Simulation summary

* lithium niobite (space group P6₃/mmc), +0.5% isotropic strain within the (112̄0) plane: PBEsol theoretical band gap 1.61 eV
* M-yttrium tantalate (space group C2/c): AM05 (remark: doubtful: it includes the strain energy of another functional's geometry) energy relative to the P-4m2 structure -206.5 meV/atom